Calculated properties

SnGeTe₂ in Cm by DFT-r2SCAN => ρ_calc 6.07 g/cc, energy above the convex hull of competing phases 29 meV/atom, atomization energy per atom 3.06 eV atom⁻¹
NiPS in Pbcn, temperature: 300 by Boltzmann equation in r2SCAN+rVV10 => orientation-averaged phonon thermal conductivity at 300 K from r²SCAN Boltzmann transport calculations 18.81 W/m·K, minimum over directions of the lattice thermal conductivity (LTC) at 300 K using r²SCAN with a dispersion correction 1.77 W/m·K, κL,max/κL,min at 300 K (r2SCAN, BTE) 16.86, average frequency-normalised phonon broadening at 300 K from r2SCAN including dispersion interactions 0.6 %, off-diagonal share of the lattice thermal conductivity at 300 K from r2SCAN Boltzmann transport 0.93 %